CrAlSi [P3212], no spin
functional: r2SCAN
B_0: 179 GPa

orthorhombic WFeB [#62], nonmagnetic calculation
functional: r2SCAN
B_0: 356 GPa

orthorhombic SrLuCuS3 [#63]
functional: r2SCAN
B_0: 63 GPa

rhombohedral SiF [#166]
functional: r²SCAN+rVV10
B_0: 25 GPa

cubic Nb2VRe [#225]
functional: r2SCAN
B_0: 208 GPa

orthorhombic Sc3ZnB4 [#47]
functional: r2SCAN
B_0: 138 GPa

LaAuGa3 [I4mm]
functional: r2SCAN
B_0: 89 GPa

GdZnPO [R-3m]
functional: r2SCAN
B_0: 106 GPa